Calculated properties

adsorbed ZnI on Mo(110) | rev-vdW-DF2 (remark: a bond is so stretched that an adsorbate may be little more than its pieces) | nearest-neighbour Zn_ads–Mo_surf distance: 2.63 Å | nearest-neighbour I_ads–Mo_surf distance: 2.83 Å